Calculated properties

compound & system & functional & remark & highest zone-center phonon frequency [cm⁻¹] \\
\hline
D019 Ni$_{3}$Sn & +1.6% biaxial strain in the (0001) plane, other dimensions held & r2SCAN & without LO-TO splitting & 259 \\